Calculations on monoclinic InGaTeSe in P2/m with TPSS (remark: doubtful: it includes the strain energy of another functional's geometry) yield a ΔH_mix relative to InGaTe2 (P2/m) and InGaSe2 (P2/m) of 29.49 meV atom⁻¹.